According to PET-MAD-S 1.6 (machine-learned potential), YAl3In2N6 (P3m1) has a minimum optical phonon frequency ω_min at the Γ point (imaginary modes negative) of 79.71 cm⁻¹.
At the r2SCAN meta-GGA level, W3MoS8 (P-6m2) shows an electron effective mass m* of 0.66 m₀.
According to r²SCAN+rVV10, Pb₂Sn₂TeSSe₂ (P4/mmm) ((100) plane strained biaxially by +0.75%) has a strain-induced change in total energy of 0.961 meV per atom and a mean in-plane stress σ_∥ (positive = tensile) of 0.707 GPa.
At the PET-OMAD-S (machine-learned potential) level, Al3GaP4 (P-43m) shows a G_H of 43.19 GPa, an E_VRH of 110.2 GPa, an elastic constant C11 of 120.5 GPa, an elastic constant C12 of 62.41 GPa, an elastic constant C44 of 56.33 GPa and a Poisson's ratio from the Hill-averaged bulk and shear moduli of 0.276.
According to DFT (PBEsol), PtNi₃Ge₂Si₂ (Pm) ((100) plane strained biaxially by +1.2%) has a maximum first-shell bond length around germanium of 2.797 Å and a perpendicular strain ε_⊥ along the (100) normal of -1.144 %.
According to rVV10, ScSnGeSbSe₅ (P3m1) ((0001) plane strained biaxially by +2%) has a mean atomic volume of 27 Å³ per atom.
According to MACE-MPA-0 (machine-learned potential), Si3GeO8 (P1) has a heat of formation of -2.6 eV/atom.
At the DFT (PBEsol) level, Sn₃GeTe₄ (R3m) ([11-20] axis strained uniaxially by -1.2%) shows a mean ε_trans of 0.394 %.
According to optB88-vdW, TaNb₄N₅ (C2/m) (P = 10 GPa) has a DOS near E_F (about ±0.2 eV) of 0.400 states/eV per atom.
According to MS2, HfCo4Al8 (I4/mmm) has a DOS near E_F (about ±0.4 eV) of 0.523 states/eV per atom.
According to DFT (PBEsol), Ca2SnZrO6 (Fm-3m) (at 5 GPa) (remark: without LO-TO splitting) has a maximum zone-center phonon frequency (no LO-TO splitting) of 907 cm⁻¹.
According to DFT (PBEsol), β-molybdenum digermanide (I4/mmm) ((001) plane strained biaxially by +0.5%) has an a-axis lattice constant of 3.313 Å, a c of 8.171 Å, a mass per unit volume of 8.932 g/cm³, an average nearest-neighbour interatomic distance of 2.665 Å, a min. Ge–1NN distance of 2.652 Å and a maximum first-shell bond length around germanium of 2.760 Å. As measured, unstrained MoGe2 (β, I4/mmm) has a = 3.313, c = 8.195 Å (X-ray diffraction). As measured, unstrained MoGe2 (β, MoSi2 type, I4/mmm) has a density of 8.91 g/cm³ (calculated from X-ray cell).